We ran HSE06 hybrid DFT on substitutional hafnium on the aluminum site paired with a hydrogen interstitial defect in rhombohedral LAO (ground-state configuration in each charge state) (remark: rough, as the host's stress is far from linear; not checked against measurements) and found that its d(ET − EV)/dp, +1/0 level is 3 meV/GPa and its pressure coefficient of the (+1/0) transition level relative to the conduction band, as depth below the CBM is -13 meV/GPa.
We ran HSE06 hybrid DFT on substitutional gallium on the indium site paired with substitutional molybdenum on the indium site in cubic indium(III) oxide (ground-state configuration in each charge state) (remark: an unsure charge correction; its two charges lie on unlike sites or axes; not checked against measurements) and found that its d(ET − EV)/dp, +3/+2 level is -29 meV/GPa and its pressure coefficient of the (+3/+2) transition level relative to the conduction band, as depth below the CBM is 66 meV/GPa.